First-principles data

HSE06-D3//r2SCAN+rVV10 gives tBuOH adsorbed on amorphous SiO2 with 4.1 OH per nm² (molecular adsorbate, areal density 0.69 nm⁻²) (remark: the same calculation in r2SCAN+rVV10 missed its lab check; one small patch, and a learned potential made the glass; the surface is metastable, as it has a lower form) an E_ad (negative values indicate attraction to the surface) of -1.17 eV.

HSE06 (relaxed in HSE06) predicts that substitutional N at the O site in amorphous InGaZnO4 (parent site O, CN = 3: Zn (1.96 Å), In (2.03 Å), In (2.08 Å)) (remark: a learned potential made the glass; not checked against measurements, and a related check on crystals missed; one site in one model) has an effective Hubbard correlation energy U of the defect of 1.25 eV.